[rev-vdW-DF2] MgAs2I2 in R-3m: mass per unit volume = 4.70 g/cc, ΔE vs. competing phases = 100 meV/atom, electronic DOS g(E_F) = 0.01 per eV per atom
[optB86b-vdW] hexagonal TiF2 in P6_3/mmc: mass per unit volume = 4.09 g/cc, ΔE vs. competing phases = 87 meV/atom [observed: TiF2 (phase not stated): density 3.7 g/cm³]
[r2SCAN+U] Ni3MnSc4O12 in P-1: mass per unit volume = 5.14 g/cc, ΔE vs. competing phases = 36 meV/atom
[r²SCAN] triclinic TiSnF6 in P1: mass per unit volume = 4.03 g/cc, ΔE vs. competing phases = 15 meV/atom, cohesive energy (E_coh) = 4.85 eV/atom
[r²SCAN] LiSrPO4 in P63: mass per unit volume = 3.50 g/cc, ΔE vs. competing phases = 27 meV/atom, cohesive energy (E_coh) = 5.51 eV/atom
[r²SCAN] monoclinic ordered Ga0.5Al1.5Te3 in Pm: mass per unit volume = 4.66 g/cc, ΔE vs. competing phases = 16 meV/atom, cohesive energy (E_coh) = 3.23 eV/atom
[r²SCAN] orthorhombic RaIn4Se7 in Pmn2_1: mass per unit volume = 5.52 g/cc, ΔE vs. competing phases = 17 meV/atom, cohesive energy (E_coh) = 3.39 eV/atom
[r2SCAN+rVV10] orthorhombic Mg2CdTe3 in Imm2: mass per unit volume = 4.46 g/cc, ΔE vs. competing phases = 2 meV/atom, cohesive energy (E_coh) = 2.93 eV/atom
[PBEsol] Ti2NbCN2 in P63mc: mass per unit volume = 6.42 g/cc, ΔE vs. competing phases = 43 meV/atom, electronic DOS g(E_F) = 0.49 per eV per atom
[r2SCAN+rVV10] orthorhombic HfSn2Se4 in Pbam: mass per unit volume = 6.11 g/cc, ΔE vs. competing phases = 41 meV/atom, cohesive energy (E_coh) = 4.38 eV/atom
[r2SCAN+rVV10] triclinic Tl5VO5 in P1, no spin: mass per unit volume = 8.71 g/cc, cohesive energy (E_coh) = 4.21 eV/atom
[r²SCAN] tetragonal BeGa2GeN4 in I-42m: mass per unit volume = 5.59 g/cc, ΔE vs. competing phases = 33 meV/atom, cohesive energy (E_coh) = 4.74 eV/atom
[r²SCAN] tetragonal LiPN2 in I-42d: mass per unit volume = 2.95 g/cc, ΔE vs. competing phases = -212 meV/atom, cohesive energy (E_coh) = 4.60 eV/atom
[r²SCAN] tetragonal Ni2Cu5Al in P4/mmm: mass per unit volume = 8.42 g/cc, ΔE vs. competing phases = 39 meV/atom, cohesive energy (E_coh) = 4.20 eV/atom, electronic DOS g(E_F) = 0.28 per eV per atom
[r2SCAN+rVV10] RaBa2SrCe3ThAs8 in C2/m: mass per unit volume = 6.22 g/cc, ΔE vs. competing phases = 39 meV/atom, cohesive energy (E_coh) = 4.72 eV/atom
[r²SCAN] Dy2MgTiO6 in R3m: mass per unit volume = 6.32 g/cc, ΔE vs. competing phases = 237 meV/atom
[r2SCAN+rVV10] monoclinic Cu2BC4NI2 in C2: mass per unit volume = 4.47 g/cc, ΔE vs. competing phases = 214 meV/atom, cohesive energy (E_coh) = 5.46 eV/atom
[PBEsol] tetragonal SmNi2Si2 in I4/mmm: mass per unit volume = 7.19 g/cc, ΔE vs. competing phases = -52 meV/atom, electronic DOS g(E_F) = 0.65 per eV per atom
[r2SCAN+rVV10] orthorhombic SO2 in Aea2: mass per unit volume = 2.10 g/cc, cohesive energy (E_coh) = 3.97 eV/atom [observed: SO2 (phase not stated): density 1.928 g/cm³ (82 K)]
[r²SCAN] NaCa3Gd4Ti3Ta4NbO28 in P1: mass per unit volume = 6.58 g/cc, ΔE vs. competing phases = 17 meV/atom, cohesive energy (E_coh) = 6.92 eV/atom
[r2SCAN+rVV10] monoclinic Sn5Se7 in C2/m: mass per unit volume = 5.91 g/cc, ΔE vs. competing phases = 27 meV/atom, cohesive energy (E_coh) = 3.43 eV/atom, electronic DOS g(E_F) = 0.19 per eV per atom
[r²SCAN] CdSiAs2 in Pna21: mass per unit volume = 5.02 g/cc, cohesive energy (E_coh) = 3.07 eV/atom [observed: CdSiAs2 (chalcopyrite, I-42d): density 5.12 g/cm³ (from lattice constants)]
[r²SCAN] tetragonal MnSi6C5N2 in I-4m2: mass per unit volume = 3.56 g/cc, cohesive energy (E_coh) = 6.12 eV/atom
[r2SCAN+rVV10] monoclinic IrTe3 in P2_1/c: mass per unit volume = 8.54 g/cc, ΔE vs. competing phases = -11 meV/atom, cohesive energy (E_coh) = 4.06 eV/atom [observed: IrTe3 (phase not stated): density 9.5 g/cm³ (298 K)]